Calculated properties

CuAgInSn (space group P3m1, no. 156) (ε_biax = +3% in the (10-10) plane, all other strains zero) was studied in DFT (LDA), where its calculated band gap Eg equals 0.00 eV.
Within DFT-PBE, NaCuH₂S₂ (space group Pccm, no. 49) (-1% isotropic strain within the (010) plane) is found to have a calculated band gap Eg of 1.56 eV.
ordered In₀.₅Al₀.₅P₀.₂₅As₀.₇₅ (space group R3m, no. 160) was studied in DFT-PBEsol, where its calculated band gap Eg equals 0.48 eV.
ordered CuS₀.₅Se₀.₅ (space group P3m1, no. 156) was studied in HSEsol, where its calculated band gap Eg equals 0.00 eV.
Within GW (G0W0 from PBEsol), ReO3-type AlF₃ (Pm-3m starting model) is found to have a calculated band gap Eg of 12.20 eV. As measured, AlF3 (R-3c) has a band gap of 11.0 eV (approximate value).
Within HSE06@PBE, GeSi₂N₄ (space group P2₁/m, no. 11) (under uniaxial strain of +1.6% in the [010] direction) is found to have a calculated band gap Eg of 5.03 eV.
PtNiAl₃ (space group P3m1, no. 156) was studied in DFT-r2SCAN, where its calculated band gap Eg equals 0.00 eV.
Within DFT-r2SCAN, CaFe₂S₄ (space group I4₁/amd, no. 141) (at p = 9 GPa) is found to have a calculated band gap Eg of 0.00 eV.
Within DFT-HSE06, ordered Mg₀.₇₅Zn₀.₂₅O (space group R-3m, no. 166) is found to have a calculated band gap Eg of 4.87 eV.
Within PBEsol+D3(BJ), CaMgCd₂Cl₈ (space group P2/m, no. 10) (under +1.12% shear between [010] and [100]) is found to have a calculated band gap Eg of 3.67 eV.
Within vdW-DF-C09, Li3SnC2 (space group Imm2) (at 2 GPa) is found to have a calculated band gap Eg of 0.00 eV.
Within PBE0@PBE, a freestanding sheet of Mo₃Se₅Te is found to have a calculated band gap Eg of 2.45 eV.
SrMgO₂ (space group P4/mmm, no. 123) was studied in r2SCAN+rVV10, where its calculated band gap Eg equals 2.53 eV.
Within GW (G0W0 from PBE), Pb₂AlTaO₆ (space group P4/mmm, no. 123) is found to have a calculated band gap Eg of 2.85 eV.
Within DFT-PBE, a freestanding sheet of GeBi₂Te₄ is found to have a calculated band gap Eg of 0.34 eV.
In₃GaAs₃Bi (space group Amm2, no. 38) was studied in r2SCAN+D4, where its calculated band gap Eg equals 0.00 eV.